First-principles data

| Formula | Symmetry | System | Method | Remark | Result |
|---|---|---|---|---|---|
| tetragonal CuNi4Pt3 | I4/mmm, no. 139 | - | GGA-PBEsol | - | formation energy -0.06 eV/atom |
| MnCo | Pm-3m | +1.5% uniaxial strain along [001] | LDA | - | magnetic moment 1.95 μB/atom |
| trigonal CdLi2STe | P3m1, no. 156 | - | LDA | - | hole mass (harmonic mean over directions) 0.341 m_e |
| tetragonal Al4Fe5Si | P4/mmm, no. 123 | - | r²SCAN | - | calculated band gap 0.00 eV |
| monoclinic IrSbP | P21/c, no. 14 | +0.8% biaxial strain in the (001) plane | HSE06 | - | calculated smallest direct gap 1.525 eV; energy relative to the unstrained cell 2.825 meV/atom; mean in-plane stress, positive in tension 3.136 GPa |
| ScLaRu2O6 | C2/m | - | LDA | doubtful: it includes the strain energy of another functional's geometry | formation energy -2.19 eV/atom |
| Fr9SbAs2 | Immm | - | r²SCAN | - | calculated band gap 0.35 eV |
| orthorhombic Pb3Sn3C4Ge2 | Pmm2, no. 25 | -1% uniaxial strain along [100] | GGA-PBEsol | - | volume 20.9 Å³/atom |